Within MACE-MPA-0 (machine-learned potential), Pt3Al [Pm-3m] is found to have a mean atomic volume of 15.1 Å^3/atom.
tetragonal In6Ir4Ba(001) surface [I-42m] (9.9 Å film) was studied in r²SCAN, where its average nearest-neighbour interatomic distance equals 2.685 Å, its film thickness (nucleus to nucleus) equals 8.864 Å and its shortest interatomic distance equals 2.575 Å.
Within r²SCAN, trigonal PtB (platinum monoboride) [P-3m1] is found to have a calculated electronic band gap of 0.00 eV.
Within DFT-LDA, tetragonal AlCsTe2(100) surface [I4/mcm] (13.5 Å film) is found to have an ionisation energy of 5.37 eV.